Calculated properties

Calculations on Li(i) in β-silicon nitride (net charge +1 e) with PBEsol (partly with r²SCAN force constants) + T-matrix (remark: not checked against measurements; the defect's scattering is probably a little low; a weak resonance can come from the cell's size; this method makes the pure crystal's conductivity far too high; rough, as an atom is too loosely held to be harmonic) yield a phonon frequency at the scattering resonance of 2.9 THz. With r²SCAN+rVV10, we obtain for La-doped layered hexagonal Ga0.75Sc0.25N (8.33% of cation sites, layers held flat) (σ = 0, single SQS configuration, Ga32Sc12La4N48) (remark: not checked against measurements) a unit-cell dimension a of 3.491 angstrom and a unit-cell parameter c of 4.685 angstrom. Calculations on the reaction O-H* + SiMe3(NMe2) → O-SiMe3* + HNMe2 (SiMe3(NMe2) = (dimethylamino)trimethylsilane) on a-TiO2 (4.1 OH/nm²) (1.46 nm² surface unit cell) with r²SCAN+rVV10 (remark: one patch of a glass that a learned potential made) yield a H–N separation at the saddle point for the bond that forms of 1.02 angstrom, a Si–O separation at the saddle point for the bond that forms of 2.14 angstrom, a dTS(O–H) of the bond cleaved in the reaction of 1.97 angstrom, a dTS(Si–N) of the bond cleaved in the reaction of 1.94 angstrom, a minimum possible magnitude of the transition state's imaginary frequency of 69 1/cm and a zero-point correction to the TS energy referenced to the separated reactants of 0.17 eV. Calculations on AlH(N(CH3)3) adsorbed on Al/Co-terminated CoAl(110) with optB88-vdW//rev-vdW-DF2 (remark: the same calculation in rev-vdW-DF2 missed its lab check) yield an energy of formation from Al(s), CH4(g), NH3(g) and H2(g) of 0.06 eV. With r²SCAN-D4//PBE0-D3(BJ), we obtain for the gas-phase reaction SiH3Me + HF → SiH2MeF + H2 a reaction enthalpy at 298 K of -128.2 kJ mol⁻¹. Calculations on a C atom (bonded to 2 H, C and Ru, and to 3 Mo of the surface) of intact adsorbed (2,4-dimethylpentadienyl)(ethylcyclopentadienyl)ruthenium on bare Mo(110) (coverage 0.89 per nm²) with r²SCAN+rVV10 (remark: partly dissociated, with a bond stretched by over 18%) yield a smallest bond length d(C–H) of 1.16 angstrom, a largest bond length d(C–H) of 1.20 angstrom, a bonded C–C distance of 1.48 angstrom, a C-Ru bond distance of 2.50 angstrom, a shortest C–Mo bond length to the surface of 2.35 angstrom and a maximum bond length r_max(C–Mo_surf) of 2.57 angstrom. With r²SCAN with HSE06 band edges, we obtain for a vanadium-for-In substitution in wurtzite indium nitride (for atomic reservoirs at Δμ(V) = -2.51 eV and Δμ(In) = 0 eV, zero being the pure element) (remark: an unsure finite-size correction; not checked against measurements) a formation energy in the +2 charge state with the Fermi level at the valence band maximum of -2.08 eV and a formation energy for EF in the middle of the band gap of -1.40 eV. Calculations on the reaction O-Sn(NMe2)3* + H → O-Sn(NMe2)2(NMeCH2)* + H2 (hydrogen abstraction by a radical; following O-H* + Sn(NMe2)4 → O-Sn(NMe2)3* + HNMe2; the grafted Sn is bonded to one O of the surface) on alpha-cristobalite SiO2 (101) surface, single silanol coverage 4.9 /nm² (surface cell area 1.63 nm²) with RPBE//r²SCAN+rVV10 (remark: not checked against measurements; no saddle was found) yield an effective energy barrier including the desorption step (largest climb from any state to any later state) of 0.00 eV. With r2SCAN meta-GGA, we obtain for a Zn atom (bonded to 4 O; 3.08 Å from the defect) at an O vacancy (charge +2; the missing O was bonded to 3 Ga; nearest metals Ga at 1.7 Å, Ga at 1.9 Å, Zn at 3.1 Å, Zn at 3.3 Å and Ga at 3.4 Å) in amorphous mixed oxide of indium, gallium and zinc in the atomic proportions 1:3:2 (remark: such values missed their lab check; a learned potential made the glass; includes a lasting rearrangement of the glass) a ⁶⁷Zn quadrupolar coupling constant C_Q of 23.9 MHz and an electric field gradient asymmetry parameter of 0.62. With DD-r²SCAN, we obtain for Ti(i) in monoclinic hafnium oxide in P21/c, #14 (μ_tot(q = +3) = 1 μB, μ_tot(q = +2) = 0 μB) (remark: the spin is unsure; a lower electronic state was found; such values missed their lab check) a Franck–Condon shift dFC in charge state +3, from the geometry of charge state +2 of 0.97 eV, a Huang–Rhys factor in charge state +3, starting from the geometry of charge state +2 of 28, an effective vibrational energy ħΩ of the charge +3 state along the +3/+2 configuration coordinate of 28 meV, a Franck–Condon shift dFC in charge state +2, from the geometry of charge state +3 of 1.01 eV, a Huang–Rhys factor in charge state +2, starting from the geometry of charge state +3 of 31 and an effective vibrational energy ħΩ of the charge +2 state along the +3/+2 configuration coordinate of 27 meV. Calculations on interstitial H near the interface of pseudomorphic Si on Si0.75Ge0.25(001) (8.2 Å from interface 1 inside Si0.75Ge0.25, charge-dependent bonding: 2 Si at +1, 1 Si at -1) with HSE06 hybrid DFT (remark: one site in one model; a metastable level; this method missed its lab check) yield an E(+1/0) − EV, with EV of Si0.75Ge0.25 of 0.75 eV, an E_CBM(Si0.75Ge0.25) − ε(+1/0) of 0.25 eV, an energy of the +1/0 charge transition level above the valence-band maximum of silicon of 0.92 eV, a CTL (+1/0) depth below the Si CBM of 0.06 eV, an E(0/-1) − EV, with EV of Si0.75Ge0.25 of 0.30 eV and an E_CBM(Si0.75Ge0.25) − ε(0/-1) of 0.71 eV. Calculations on titanium at the Σ13 (31-40)[0001] symmetric tilt boundary of hexagonal close-packed Ru (0.83 nm² per solute atom) with r2SCAN meta-GGA (remark: not checked against measurements; the host has moments that may be an artifact) yield an E_seg^FS (substitutional site in bulk Ru → as-cleaved surface site, negative = bound) of -0.65 eV. Calculations on interstitial O in amorphous In-Zn oxide (In:Zn = 2:1) (at a site where it rests at charge 0 as a peroxide ion, with O bonded to Zn at 2.08 Å, In at 2.18 Å, In at 2.44 Å, and O bonded to In at 2.26 Å, In at 2.27 Å) with DD-PBE0 (remark: a learned potential made the glass; not checked against measurements, and a related check on crystals missed; a single hole may be bound too weakly; one site in one model; includes a lasting rearrangement of the glass) yield a (0/-) acceptor level below the conduction band of 0.60 eV, a (-/2-) double acceptor level below the conduction band of 1.57 eV, a (0/-) acceptor level above the valence band of 1.99 eV and a (-/2-) double acceptor level above the valence band of 1.02 eV. Calculations on a tetragonal P4mm KNbO3(001) slab between two Ru-terminated RuAl(001) contacts held at the same potential (abrupt interfaces, CsCl-type RuAl strained to match a single-domain, KO-terminated film of 17 cation planes) with LDA on r²SCAN+rVV10 geometries (remark: the same calculation in r2SCAN+rVV10 missed its lab check; the electrode is strained by up to 5.8%; sensitive to the k-mesh; carriers spilled into the film in r2SCAN+rVV10, so barriers and fields reflect a pinned band edge, not the interface; includes any change in the interface's bonding) yield a change in electron barrier height on polarisation reversal (pointing away from the electrode minus towards it) of 0.37 eV. Calculations on the transition state in the aqueous cleavage of the Ga-O bond of Ga(OH)2(H2O)-OSi(OH)3 (a cluster model of a silicate of Ga) by OH⁻ (3 further explicit waters, etchant at 1 mol/L, hydrolysis; at this point: Ga-O breaks and 2 H transfers) with ωB97M-V/SMD//B3LYP-D4 yield a Wiberg bond index of the Ga–O bond to the leaving group of 0.33, an IAO charge on the central Ga atom of 1.30 e and an IAO charge q(O) of the leaving atom of -0.94 e. Calculations on the reaction MoCl5 → MoCl4* + Cl* at a full inhibitor layer of bis(dimethylamino)dimethylsilane (bound by SiMe2(NMe2)2 → SiC4H12N* + C2H6N*; 1.3 per nm²), less one molecule per cell, on bare W(110) (1.48 nm² cell, gas at 10 Pa) with transition-state theory on r²SCAN+rVV10 (remark: not checked against measurements; with estimated vibrations) yield a log10 of the prefactor of the reaction from the adsorbed state in s⁻¹ at 400 °C of 13.2 and a log10 of the rate constant from the adsorbed state in s⁻¹ at 400 °C of 9.5. Calculations on cubic In2O3 (space group Ia-3) in which Zr replaces 3.12% of the In atoms (9.5×10²⁰ cm⁻³) (periodic neutral impurity centers of point group 2, first coordination shell of 6 O, pristine r2SCAN lattice vectors, non-SOC calculation) with LAK on r²SCAN geometries (remark: not checked against measurements; another form is close in energy, and other methods may prefer it) yield an electron Fermi energy referenced to the conduction band edge of 1.127 eV. With r2SCAN meta-GGA, we obtain for Ga on In's site in zinc-blende InP in F-43m (neutral) an isotropic on-site force constant of Ga of 8.7 eV/Å². With a mean-field microkinetic model on RPBE//rev-vdW-DF2 (worse than guessing on published processes), we obtain for thermal ALD of TaSi2 on Si-terminated TaSi2(10-12) from TaBr5, then SiH4 (doses: 10 Pa for 2 s then 100 Pa for 10 s, with 5 s purges) (remark: this model missed its lab check; some by-products' volatility is assumed; saturation is unsure, as dense layers rebuild the surface; no growth of TaSi2; that may be false, as this functional puts deposition too far uphill) a net growth per cycle (GPC) of Si at 400 °C of 0.13 atoms/nm² and a net growth per cycle (GPC) of Ta at 400 °C of 0.067 atoms/nm². With scalar-relativistic r²SCAN, we obtain for an isolated neutral Pd–Pb atom pair (most stable electronic state found within the spin-unrestricted approach) a spin-squared expectation value ⟨S²⟩ at 1.5 Å of 2.01, a spin-squared expectation value ⟨S²⟩ at 1.6 Å of 2.01, a spin-squared expectation value ⟨S²⟩ at 1.8 Å of 0.00, a spin-squared expectation value ⟨S²⟩ at 2 Å of 0.00, a spin-squared expectation value ⟨S²⟩ at 2.2 Å of 0.00 and a spin-squared expectation value ⟨S²⟩ at 2.4 Å of 0.00. With r2SCAN meta-GGA, we obtain for a Ga atom (bonded to 5 O; 3.28 Å from the defect) at interstitial H (charge -1; as a hydroxyl; nearest metals In at 2.7 Å, In at 2.7 Å, In at 2.7 Å, Ga at 2.8 Å and In at 3.2 Å) in amorphous ternary oxide containing indium and gallium in a mole ratio of 3 to 1 (remark: not checked against measurements; a learned potential made the glass; metals trap two of the electrons, and in HSE06 such forms are almost never as stable as charge +1; includes a lasting rearrangement of the glass; without the cell's charged background, about 0.2 eV higher per unit of positive charge; with the core hole its sign may differ) an initial-state Ga 1s binding energy relative to the average for gallium in the defect-free film of 0.03 eV and a Ga 1s BE shift (initial state only, same atom, defective minus pristine) of 0.06 eV. With PBE0-D3(BJ)//ωB97X-D3(BJ), we obtain for the gas-phase ion-pair formation e⁻ + GaMe(hfac) → Ga(hfac)⁻ + CH3⁺ + e⁻ (hfac: hexafluoroacetylacetonato) (remark: not checked against measurements) a thermochemical threshold at 0 K of 9.58 eV. Calculations on an O atom (bonded to 3 In; 2.66 Å from the defect) at interstitial H (charge +1; as a hydroxyl; nearest metals Zn at 2.4 Å, In at 2.5 Å, Zn at 2.5 Å, In at 2.6 Å and In at 2.6 Å) in amorphous In-Ga-Zn oxide (In:Ga:Zn = 4:2:3) with r2SCAN meta-GGA (remark: such values missed their lab check; a learned potential made the glass) yield a nuclear quadrupole coupling constant C_Q of ¹⁷O of 6.05 MHz and an electric field gradient asymmetry parameter of 0.22. With HSE06 on r²SCAN geometries, we obtain for a Ga atom (bonded to 4 O; 3.33 Å from the defect) at interstitial H (charge -1; as a hydroxyl; nearest metals Ga at 2.4 Å, Zn at 2.7 Å, In at 2.7 Å, In at 2.9 Å and Ga at 2.9 Å) in reduced-density amorphous InGaZnO4 (ρ = 4.75 g cm⁻³) (remark: such values missed their lab check; a learned potential made the glass; it may ionize in a larger cell; metals trap two of the electrons, and in HSE06 such forms are almost never as stable as charge +1) a C_Q(⁷¹Ga) of -16.6 MHz.